crystal; case; theory; remark; result
AlH3(N(CH3)3) adsorbed on Al/Ni-terminated NiAl(110) precovered with 2.4 dmap per nm²; 1.64 nm² cell, dmap: 1-dimethylamino-2-propoxide; RPBE//rev-vdW-DF2; "the same calculation in rev-vdW-DF2 missed its lab check on clean surfaces; the layer has a lower arrangement that the search missed"; chemisorption or physisorption energy (negative if bound) -0.99 eV
intermediate in the aqueous cleavage of the Si-O bond of SiF-O at a corner of the cube Si8O12, whose other corners bear H (a cluster model of SiO2) by OH⁻; "3 further explicit waters, etchant at 1 mol/L, associative path; at this point: adduct"; ωB97M-V/SMD//B3LYP-D4; -; "Wiberg index of the scissile Si–O bond to the leaving group 0.54; IAO atomic charge at the Si centre 1.91 e; IAO atomic charge on the departing O atom -1.02 e"
Si0.5Ge0.5(100)-(2×1) slab whose dimer atoms each carry one Cl; "Ga atom (in C2H6Ga; bonded to 2 C, and to 2 Cl of the surface) of reacted GaMe3 (split into C2H6ClGa (with Cl from the slab, on Cl) and CH3 (on Ge)), coverage = 0.82/nm2"; HSE06 ΔSCF on r2SCAN+rVV10 geometries; "its lab check passed, but had no case like this; one random arrangement of the alloy; its calibration, in a metal, may not carry over; other products may be lower"; Ga 2p3/2 binding energy (referenced to the vacuum level of the adsorbate-free surface, calibrated to one measured line) 1123.05 eV
H/Ru(0001) (1 ML, fcc hollow); "N atom (in C16H41HfN4, which has no bond to the surface; bonded to H, 2 C and Hf) of reacted Hf(NEt2)4 (turned into C16H41HfN4 (with H from the slab, with no bond to the surface)), coverage = 0.63/nm2"; PBEsol ΔSCF on r2SCAN+rVV10 geometries; "its lab check passed, but had no case like this; other products may be lower; the hole is probably overscreened in this small cell"; N 1s core-level binding energy relative to EF (calibrated against one experimental peak) 400.75 eV